{"formula": "CuCl2 (001) surface", "case": "ligand transfer Cl* + H(Me2amd) → Me2amd* + HCl (Me2amd = N,N'-dimethylacetamidinate), which hands Me2amd to a top Cu atom (originally bonded to 4 Cl), 1.67 nm^2 surface supercell", "xc": "r²SCAN+rVV10", "remark": "a lower magnetic state may exist; its electronic state is in doubt; the saddle may be that of another motion", "nitrogen-copper distance in the transition-state geometry, for the bond that forms [angstrom]": 1.96, "hydrogen-chlorine distance in the transition-state geometry, for the bond that forms [angstrom]": 1.29, "H-N separation at the saddle point (bond broken in the reaction) [angstrom]": 2.56, "Cl–Cu distance at the saddle point, shorter of two bonds broken by the reaction [angstrom]": 3.29, "Cl-Cu interatomic distance at the saddle point, longer of two bonds the reaction breaks [angstrom]": 3.33, "lower bound on the imaginary-mode wavenumber of the transition state [cm-1]": 186}